Calculated properties

According to BEEF-vdW, a neutral C monovacancy (VC) (next to 6 Ta) in tetragonal Zr<sub>2</sub>Ta<sub>3</sub>C<sub>5</sub> (#139) (50-atom cell) has a density of states within about 0.4 eV of the Fermi level of 0.280 states/eV per atom.

At the TM level, tetragonal ordered Mo<sub>0.5</sub>W<sub>0.5</sub>Ni<sub>3</sub>Ga<sub>2</sub> (#139) (remark: doubtful: it includes the strain energy of another functional's geometry) shows a formation energy of -0.30 eV/atom.

According to HSE06, a (110) thin film of Cs<sub>2</sub>NaScH<sub>6</sub> (about 9 Å thick) has an ionization potential of 5.67 eV.

At the r2SCAN level, substitutional Cu on the Co site (CuCo) in cubic CoHfF<sub>6</sub> (#225) (1 in 4) shows a largest spin moment on one atom of 2.769 μB.

At the r2SCAN level, the (100) surface of tetragonal LaCu<sub>2</sub>P<sub>2</sub> (#139) (5.8 Å film) shows a work function of 4.00 eV.

At the LDA level, fluorite-type PtSn<sub>2</sub> shows a density of states within about 0.4 eV of the Fermi level of 0.380 states/eV per atom.

According to LDA, the (10-10) surface of trigonal ordered Hf<sub>0.5</sub>Ti<sub>0.5</sub>N (#164) (3.6 Å film) has a work function of 3.09 eV.

At the PET-OMAD-S (machine-learned potential) level, MgSn5Te6 (C2/m) shows a lowest optical phonon at the zone centre (negative if imaginary) of 44.23 cm⁻¹.

At the r2SCAN level, substitutional Ga on the Ge site (GaGe) (site 1 of 8) in monoclinic TaNb<sub>2</sub>MoGe<sub>8</sub> (#6) (1 in 16) shows a lattice constant a of 6.469 Å, a lattice constant b of 3.471 Å, a lattice constant c of 8.907 Å, a mean distance from the doped site to its 7 nearest neighbours of 2.758 Å and a change in volume per atom of 0.200 %.

At the r2SCAN level, Sn substituting for Cr in AlB2-type CrB2 (P6/mmm) (25% Sn) shows a density of states within about 0.4 eV of the Fermi level of 0.331 states/eV per atom, a spin polarisation near the Fermi level of 52.20 %, a net spin moment of the cell of 7.301 μB and a largest spin moment on one atom of 2.500 μB.

According to HISS, a (100) thin film of Ba<sub>2</sub>SrS<sub>3</sub> (about 11 Å thick ({110} on the underlying cubic axes)) has an electron affinity of 1.57 eV.

At the SevenNet-0 (machine-learned potential) level, tetragonal CrCo<sub>4</sub> (#87) shows a formation energy of -0.02 eV/atom.